First-principles data

## gaseous InMe(nBu), name: butyl(methyl)indium
ωB97M-V without VV10//ωB97X-D3(BJ) results
dipole moment: 0.76 D

## gaseous Zn(tBu)2
PBE0-D3(BJ) results
dipole moment: 0.00 D
HOMO energy: -5.98 eV
calculated HOMO-LUMO gap: 5.61 eV
zero-point energy: 630.9 kJ/mol
standard entropy at 298 K: 467 J/(mol K)
harmonic wavenumber of the strongest infrared band: 2981 cm-1

## gaseous P2, name: diphosphorus
ωB97M-V without VV10//ωB97X-D3(BJ) results
dipole moment: 0.00 D
mean static electronic polarizability: 7.43 Å³

## gaseous MoH(SiH3)Cp2
ωB97X-D3(BJ) results
dipole moment: 3.59 D